Simulation summary

orthorhombic Be2CdS2Se (Imm2, orthorhombic) by HSE06 → theoretical band gap E_g 2.6 eV